Simulation summary

Task: estimate the r²SCAN result for intermetallic Y2FeRhGa4 [Amm2, No. 38] (remark: metallic, and in good metals electrons carry most of the heat).
Answer: K/μ 2.01, longitudinal acoustic velocity 4.87 km/s, sound velocity vT (shear mode) 2.66 km/s, Debye velocity 2.97 km/s, ΘD 338 K and κ_min 0.83 W/m-K

Task: estimate the r2SCAN+rVV10 result for S1 Se2 Sn2 [Cmc21, No. 36].
Answer: unscreened Drude plasma energy 4.02 eV, minimum Drude plasma frequency over polarization directions 2.66 eV, energy of the lowest-lying plasmon 17.16 eV, percentage of solar radiation absorbed by an opaque slab 54 %, daylight transmittance of a 10 nm film 37 % and hyperbolic spectral bandwidth Δ(ħω) 0.59 eV

Q: What does r2SCAN+rVV10 give for As1 Cs1 Se4 Sr1 [P21/m, No. 11]?
A: The VB1–VB2 splitting is 0.00 eV.

Q: What does r2SCAN+rVV10 give for La4SnSb2 [I-42d]?
A: The wavelength of the dip in reflectivity is 650 nm and the reflectance at the dip is 33 %.